Calculated properties

At the revM11 level, PtHgF6 (R-3) shows a calculated energy gap of 9.82 eV.
At the DFT (PBEsol) level, NbCo4Al (F-43m) (under uniaxial strain of -1.5% in the [001] direction) shows a calculated energy gap of 0.00 eV.